Calculated properties

reaction of [Pd(H2O)4]²⁺ with NH3 in water to give [Pd(NH3)(H2O)3]²⁺ and H2O; ωB97M-V/SMD//B3LYP-D4 with 12 explicit outer waters plus a DLPNO-CCSD(T) correction found without them (remark: the same calculation in ωB97M-V/SMD missed its lab check; the method's mean absolute error on like measurements is 2.3 log units; a structure keeps a stray imaginary mode); log10 K_assoc at T = 25 °C 11.1
bond scission in Si3H8* yielding SiH3SiHSiH3* + H* on hexagonal MoSi2(10-11) terminated by Si atoms; harmonic transition-state theory on optB88-vdW//rev-vdW-DF2 (remark: the same calculation in rev-vdW-DF2 missed its lab check on barriers; the saddle is mainly another motion than the bond's breaking); log10 of the forward rate constant in s⁻¹ at 200 °C 10.1; log10 of the forward rate constant in s⁻¹ at 300 °C 10.5; log10 of the forward rate constant in s⁻¹ at 400 °C 10.8; base-10 logarithm of the per-site reverse rate constant in s⁻¹ at 300 °C and unit coverages 2.5; log₁₀ of the surface reaction probability per collision from the gas phase at 300 °C -0.7
Ni adatom on freestanding pristine 1H-MoS2 monolayer, biaxially stretched by 4%; r2SCAN+rVV10 (remark: this method missed its lab check); binding energy at the most stable site, relative to the free atom (positive = bound) 3.43 eV; relative energy of the permeation transition state (reference: isolated atom) -1.41 eV; most favorable site energy measured from bulk nickel 1.41 eV; transition-state energy for passing through the sheet, relative to bulk Ni 3.43 eV
an adlayer of CH on Al-terminated Al3Ti(110), 1.4 nm² cell; rev-vdW-DF2 (remark: not checked against measurements; the surface itself rearranges; at best metastable in rev-vdW-DF2; may be far too high, as forms that rebuild the surface were set aside); average formation energy per adsorbate at a coverage of 9.3 nm⁻², relative to gas-phase CH4 and H2 1.54 eV
Mo(110)-(2×1)-O (θ = 1/2, 3-fold hollow sites), I atom (bonded to Si) of intact adsorbed SiH2I2, at a coverage of 0.89/nm²; PBEsol ΔSCF on r2SCAN+rVV10 geometries (remark: its lab check passed, but had no case like this; at best metastable, as a reacted form is lower); I 3d5/2 core-electron binding energy (CEBE) from E_F on a scale anchored to one measured line 620.43 eV
near-interface O vacancy with 2 N substituted for 2 O beside it, for amorphous Al2O3 on amorphous In3GaZn2O8, 0.4 Å deep in a-Al2O3, measured from interface 1; TASK (remark: one site in one model; one charge is only metastable; the glass itself may hold the carrier; a broken-symmetry spin state; the same calculation in HSE06 missed its lab check); ε(+2/+1) − E_VBM, a-In3GaZn2O8 -0.04 eV
one absorbed water molecule (undissociated or split into a hydroxyl pair) in an amorphous oxide with cation ratio In:Ga:Zn = 2:1:1, at a site beside a void where it rests at charge 0 as two hydroxyls, with O bonded to Zn at 1.97 Å, Zn at 2.04 Å, Ga at 2.08 Å, and O bonded to Zn at 2.01 Å, In at 2.23 Å, In at 2.35 Å, Fermi level at the conduction band minimum, against water vapour; HSE06 (remark: a learned potential made the glass; not checked against measurements, and a related check on crystals missed; without dispersion; one site in one model; includes a lasting rearrangement of the glass); formation energy of the defect in the 0 charge state -0.72 eV
reaction Ni(iPr-amd)* + H* → Ni* + HiPr-amd* on Ni-terminated δ-Ni2Si(100) (axes b < a < c), HiPr-amd: N,N'-diisopropylacetamidine, iPr-amd: N,N'-diisopropylacetamidinate; harmonic transition-state theory on r2SCAN+rVV10//rev-vdW-DF2 (remark: the same calculation in rev-vdW-DF2 missed its lab check on barriers; the saddle is only one stage's, and another may be higher; DFT didn't follow the whole path); log10 of the forward rate constant in site⁻¹ s⁻¹ at 200 °C and unit coverages 2.0; log10 of the forward rate constant in site⁻¹ s⁻¹ at 300 °C and unit coverages 4.1; log10 of the forward rate constant in site⁻¹ s⁻¹ at 400 °C and unit coverages 5.5; base-10 logarithm of the per-site reverse rate constant in s⁻¹ at 300 °C and unit coverages 6.9
freestanding (101)-oriented Hf0.5Zr0.5O2 thin film 8 cation layers thick, cut from the ferroelectric orthorhombic Pca2_1 phase, both faces modified, each with 1 × (2 F replacing one O) per 37 Å² cell, Hf and Zr occupying alternate planes, polar along c; r2SCAN+rVV10 (remark: not checked against measurements; it may have no barrier to the lower form; only metastable); polar displacement at the film center normalized to the bulk value (along the bulk polar direction) 52 %; absolute in-plane polar displacement of the cations with respect to the anions at mid-film 0.157 Å; surface-normal component of the polar displacement at mid-thickness (cations vs. anions, toward the positive face) 0.055 Å
amorphous In-Ga-Zn oxide (In:Ga:Zn = 5:1:6), O atom (bonded to 2 In and 2 Zn; 2.86 Å from the defect) at an O vacancy holding one H (charge -1; as H on metal; the missing O was bonded to 1 In, 1 Ga and 1 Zn; nearest metals In at 1.7 Å, In at 2.0 Å, In at 2.3 Å, Zn at 2.3 Å and Zn at 3.7 Å); HSE06 on r2SCAN geometries (remark: such values missed their lab check; a learned potential made the glass; the structure isn't a minimum in HSE06; metals trap two of the electrons, and in HSE06 such forms are almost never as stable as charge +1); ¹⁷O NMR quadrupolar coupling parameter C_Q 4.75 MHz
gaseous AsCl, name: arsenic monochloride; ωB97M-V without VV10//ωB97X-D3(BJ) (remark: not checked against measurements); mean static electronic polarisability 6.77 Å³
Ag (Fm-3m, no. 225), S atom adsorption on the (111) surface, unreconstructed vicinal (557) surface with A-type steps (close-packed, square microfacet), terrace width 14.1 Å, one S per 8.6 Å of step length, S in the hcp hollow site at the terrace center, bound to 3 terrace Ag atoms; PBEsol; z − z(unrelaxed terrace) 1.73 Å; shortest sulfur-silver distance 2.42 Å
amorphous SiO2 with 4.1 OH per nm², C atom (in C6H6N; bonded to H and 2 C; one of 5 alike) of the adsorbed product of the step OH* + aniline → NHPh* + H2O, coverage 0.69 per nm²; r2SCAN ΔSCF on r2SCAN+rVV10 geometries (remark: not checked against measurements; one small patch, and a learned potential made the glass; the surface is metastable, as it has a lower form; the product may have lower forms); core-level C 1s binding-energy shift (relative to C bonded to H and 2 C in gaseous aniline, 1.39 and 1.40 Å from its heavy neighbours) 0.11 eV; initial-state part of the C 1s shift (relative to C bonded to H and 2 C in gaseous aniline, 1.39 and 1.40 Å from its heavy neighbours) 0.77 eV; final-state (screening) part of the C 1s shift (relative to C bonded to H and 2 C in gaseous aniline, 1.39 and 1.40 Å from its heavy neighbours) -0.66 eV
diamond cubic Si (Fd-3m, no. 227), vanadium at an interstitial site, charge +2, spin 3/2, about Td symmetry, nucleus: Si with 4 Si at 2.36 to 2.42 Å and 1 V at 2.76 Å, 2.76 Å from the atom with the most spin, mean of 6 alike; HSE06 (remark: the isotropic part lacks core polarization); isotropic hyperfine constant a(²⁹Si) -0.15 MHz; anisotropic ²⁹Si hyperfine constant b (A∥ = a + 2b) -2.96 MHz
B–Ir pair (neutral atoms, isolated), unrestricted formalism, lowest electronic state obtained; scalar-relativistic MP2 (remark: unlike r2SCAN's); N↑ − N↓ at 1.5 Å separation 0.00
non-crystalline Ga-Zn oxide of metal composition Ga:Zn = 1:5, Zn atom (neighbours O at 1.91, 1.97, 2.00 and 2.13 Å; nearest metal Ga at 2.74 Å; 2.55 Å from the defect) at interstitial H (charge +1; as a hydroxyl; nearest metals Zn at 2.4 Å, Zn at 2.5 Å, Zn at 2.5 Å, Zn at 2.6 Å and Zn at 2.6 Å); LAK on r2SCAN geometries (remark: such values missed their lab check; a learned potential made the glass; the sign means little, as η is near 1); electric quadrupole interaction constant C_Q(⁶⁷Zn) -22.5 MHz; η_Q 0.91
CF3COOH adsorbed on a free monolayer of MoS2, coverage 0.72 per nm², intact; ωB97M-V//r2SCAN+rVV10 (remark: not checked against measurements); adsorbate binding energy E_b (more negative = stronger binding) -0.40 eV
a shorted capacitor of wurtzite Al0.67Sc0.33N (0001) between Pt(111) electrodes, 8 cation planes thick, ordered alloy with zigzag chains of the rarer cation, fcc Pt strained to fit the film, single domain, with 1 N added for each outermost cation at its top interface, polarized away from the top interface; r2SCAN+rVV10 (remark: not checked against measurements; an interface reacted); mid-film out-of-plane polarization as a fraction of the bulk value 99 %
the reaction CH3NH2* → CH2NH2* + H* on Si-terminated NbSi2(10-12); rev-vdW-DF2 (remark: not checked against measurements; the surface itself rearranges); reaction energy at infinite separation of the adsorbed species -0.32 eV
amorphous InGaZnO4, Ga atom (bonded to 4 O; 3.75 Å from the defect) at an O vacancy (charge +2; the missing O was bonded to 2 In and 1 Ga; nearest metals In at 2.3 Å, Ga at 2.9 Å, In at 3.0 Å, Ga at 3.7 Å and Ga at 3.8 Å); r2SCAN (remark: such values missed their lab check; a learned potential made the glass); quadrupole interaction constant C_Q of the ⁷¹Ga nucleus -15.0 MHz; η_Q 0.53
gaseous TaF4(OH), name: tetrafluoro(hydroxo)tantalum; PBE0-D3(BJ)//ωB97X-D3(BJ) (remark: not checked against measurements); vertical ionisation energy (VIE) 13.46 eV; adiabatic ionization energy 11.43 eV; vertical first electron affinity 0.41 eV; adiabatic electron affinity EA_ad 0.89 eV; anion VDE 2.13 eV
product complex of the gas-phase reaction WF6 + Si(OH)(CH3)(OSiH3)2 → W(OSi(CH3)(OSiH3)2)F5 + HF, singlet; second reactant: a molecular model of a silanol beside a methyl; surface modeled: a low-k organosilicate; ωB97X-D3(BJ); H–F distance (bond formed in the reaction) 0.94 Å; Mayer bond order of the H–F bond formed in the reaction 0.92
interstitial F in amorphous In-Ga oxide (In:Ga = 1:1), charge -1, as a fluoride ion, with F bonded to Ga at 1.96 Å, Ga at 1.96 Å; r2SCAN (remark: a learned potential made the glass); wavenumber of the highest harmonic normal mode of the defect in a frozen host 464 cm^-1; net Bader charge of that fluorine atom -0.81 e
RP-type layered perovskite Ba2ZrO4, (001)-oriented film under 0% biaxial strain, space group I4/mmm; r2SCAN+rVV10 (remark: not checked against measurements; functionals give different space groups); average Ba bond length 2.865 Å; shortest Ba–ligand distance 2.619 Å; ECN of Ba 8.6; maximum displacement d_max of Ba from its ideal site 0.07 Å; average Zr bond length 2.099 Å; shortest Zr–ligand distance 2.091 Å